Computed values

W2CoPt8 (space group C2/m) was studied in r²SCAN, where its number of electrons in occupied 5d states per W atom equals 4.8, its barycentre of the filled part of the W 5d band referenced to the Fermi energy equals -3.54 eV, its number of electrons in occupied 3d states per Co atom equals 7.6, its barycentre of the filled part of the Co 3d band referenced to the Fermi energy equals -2.63 eV, its number of electrons in occupied 5d states per Pt atom equals 8.9 and its barycentre of the filled part of the Pt 5d band referenced to the Fermi energy equals -3.87 eV.
Within r²SCAN+U, CrO<sub>24</sub>P<sub>6</sub>Ta<sub>3</sub> (space group R3, #146) is found to have a hydrostatic pressure coefficient of the energy gap of -5.9 meV/GPa, a theoretical band gap volume deformation potential of 0.40 eV, a theoretical change in the smallest direct energy gap per unit volumetric strain of 0.48 eV, a slope of ln(magnetic moment) vs. ln(volume) of -0.05 and a hydrostatic bulk modulus of 68.1 GPa.
CoGeSm (space group Pnma, #62) was studied in r²SCAN, where its N(E<sub>F</sub>) equals 0.66 per eV per atom.
GaPt<sub>2</sub>Ti<sub>3</sub> (space group P4/mmm, #123) was studied in r²SCAN, where its unscreened intraband plasma energy equals 3.65 eV, its unscreened plasma energy (minimum over polarisation directions) equals 2.75 eV, its energy of the lowest plasmon mode equals 13.16 eV, its negative of the ratio of the real to the imaginary part of the permittivity at 633 nm equals 0.01, its total solar absorptance of an opaque surface equals 42 % and its visible light transmittance of a 10 nm film equals 21 %.
Within r²SCAN+rVV10, Bi<sub>2</sub>Cu<sub>2</sub>O<sub>4</sub>ScTe<sub>2</sub> (space group I4/mmm, #139) is found to have a V<sub>zz</sub> at the O nucleus of 4.75 ×10²¹ V/m², an electric field gradient asymmetry η at the oxygen nucleus of 0.82, an O quadrupolar coupling constant C<sub>Q</sub> (absolute value) of 2.94 MHz, a highest nuclear quadrupole resonance frequency of oxygen of 0.800 MHz, a V<sub>zz</sub> at the Te nucleus of -0.76 ×10²¹ V/m² and an electric field gradient asymmetry η at the tellurium nucleus of 0.00.
Within r²SCAN, Ba<sub>2</sub>NbO<sub>6</sub>Pr (space group R-3, #148) is found to have a number of electrons in occupied 2p states per O atom of 5.0 and a centre of gravity of the occupied O 2p states with respect to the top of the valence band of -1.44 eV.
NbGe<sub>2</sub> (niobium digermanide) (space group Fddd, #70) was studied in r²SCAN, where its lightness (L*) equals 79, its CIELAB a* (+ red, − green) equals 0.00, its CIELAB yellow-blue coordinate b* equals 4 and its metric chroma C*<sub>ab</sub> equals 4.
Np<sub>2</sub>Rb<sub>3</sub>ScTe<sub>6</sub> (space group C2/m, #12) was studied in r²SCAN+rVV10, where its saturation magnetisation μ_0M_s equals 0.21 T.